{"compound": "a C dangling bond (backed by three Si) near the interface of SiO2 on the polar faces of 4H-SiC (model 3)", "system": "0.7 Å into the 4H-SiC from interface 2, the C face, (000-1), of 4H-SiC against SiO2, total charge 0, reaction: C• + H2 → C-H + H", "method": "r2SCAN+rVV10", "remark": "one path at one site in one model; the same calculation in HSE06 missed its lab check", "energy change from the isolated neutral dangling bond and gaseous H₂ to the initial state [eV]": -0.05, "energy at the top of the minimum-energy path relative to the unreacted neutral dangling bond and isolated H₂ [eV]": 0.24, "energy change from the isolated neutral dangling bond and gaseous H₂ to the final state [eV]": 0.07, "reaction energy ΔE_r with non-interacting reactants and non-interacting products [eV]": 0.18}